{"formula": "BiSbSe2Te", "case": "sheet", "xc": "PET-MAD-S 1.6 (machine-learned potential)", "formation energy from the elements [eV/atom]": -0.3}